HSE run on α-GaN, Mn dopant on a Ga site paired with a N interstitial (Mn_{Ga}–N_{i}), charge -1, spin 2, about Cs symmetry, nucleus: Ga with 4 N at 1.89 to 1.96 Å, 3.21 Å from the atom with the most spin, mean of 2 alike (remark: the isotropic part lacks core polarization) finished: ⁶⁹Ga isotropic hyperfine coupling = 8.57 MHz, b(⁶⁹Ga) (axial hf term, A∥ = a + 2b) = 0.49 MHz